First-principles data

With DFT (PBEsol), we obtain for Cl_i (q = 0) in Cu3AsS4 (P-43m, cubic) (32-atom cell, from the pure elements) a formation energy of 1.36 eV.

Calculations on v_Rh (q = 0) (site 1 of 5) in VFeRh14 (P4/mmm, tetragonal) (32-atom cell, from the pure elements) with r2SCAN meta-GGA yield a formation energy of 1.83 eV.